{"compound": "a-HfO2 with OH coverage of 6.7 nm⁻²", "system": "surface Hf atom (bonded to 6 O and H; 3.3 Å below the adsorbate-free surface's top heavy atom) beside intact adsorbed SiHMe3, θ = 0.84 nm⁻²", "method": "r2SCAN+rVV10", "remark": "one small patch, and a learned potential made the glass", "shortest bond length Hf-O [Å]": 1.97, "longest bond length Hf-O [Å]": 2.24, "bond length Hf-H [Å]": 2.23}